Simulation summary

[DFT (r2SCAN)] Ga4GeS4 in I-4: r2SCAN electronic dielectric constant = 7.04